crystal  symmetry  functional  mean imaginary part of the interband dielectric function from 800 to 2500 nm
BiRu2Sc6  Immm, orthorhombic  r2SCAN  36
CuIr3  R-3m, rhombohedral  r2SCAN  82
YAu9Zn3  C2/m  r2SCAN  54
Mn5MoNb4  P4/mmm, tetragonal  r2SCAN  37
Pd7Sb2Zn  I4/mmm, tetragonal  r2SCAN  29
Ge2Ni3Rh  Pmc2_1, orthorhombic  r2SCAN  39
Ge2Pd9Sr  I4_1/amd, tetragonal  r2SCAN  40
Al2PtV  P4/mmm, tetragonal  r2SCAN  27
CCo2Zn  R-3m, rhombohedral  r2SCAN  29
Mg2CuIn8  P4/mmm  r2SCAN  71
Au3Na2Si2  C2/m, monoclinic  r2SCAN  21
Pd5SiSn  P4/mmm, tetragonal  r2SCAN  55
C2SSe3Y6  C2/m, monoclinic  r2SCAN  6.7
Y2MgRh4P3  P-4m2  r2SCAN  32
C2CaCoFe  I-4m2, tetragonal  r2SCAN  16
BaCu2LaSb2  P-3m1, trigonal  r²SCAN+rVV10  5.2
Ba3Ag2Sn4  C2/m  r2SCAN  15
AlBaGe2Mg  I-4m2, tetragonal  r2SCAN  12
La3OSi2  C2/c, monoclinic  r2SCAN  16
Mn2GaC  R-3m  r2SCAN  30
As2Cu2GeSiTi2  P-4m2, tetragonal  r2SCAN  31
Pd2Au3Ga2  C2/m  r2SCAN  30
IrLa2Ni3  R-3m, rhombohedral  r2SCAN  43
In3Sc4Sn  Pmm2, orthorhombic  r2SCAN  23